{"formula": "the aqueous oxidation of the Si-Si bond of SiH(OH)-SiH2 in the ring SiH(OH)(SiH2)3 (a cluster model of amorphous silicon) by H2O2", "case": "3 further explicit waters, etchant at 1 mol/L, multistep oxidation", "xc": "ωB97M-V/C-PCM//B3LYP-D4", "remark": "this method missed its lab check", "Gibbs energy of the reactant complex relative to the separated reactants (25 °C) [kJ/mol]": 25.7, "Gibbs energy of the intermediate relative to the separated reactants (adduct, 25 °C) [kJ/mol]": 68.2, "Gibbs energy of the second transition state relative to the separated reactants (Si-O forms, Si-Si breaks, O-O breaks and 4 H transfers, 25 °C) [kJ/mol]": 85.9, "Gibbs energy of the product complex relative to the separated reactants (25 °C) [kJ/mol]": -541.6}